Computed values

When HfGeO4 [P2/c] is calculated with LDA (remark: doubtful: it includes the strain energy of another functional's geometry), the heat of formation is -2.8 eV/atom.